Calculated properties

crystal; space group; functional; first-neighbor distance r(Si–O) [Å]; first-neighbor distance r(Gd–O) [Å]; first-neighbor distance r(Gd–S) [Å]
tetragonal Gd4O7S3Si2; No. 141; DFT-r2SCAN; 1.62; 2.32; 2.79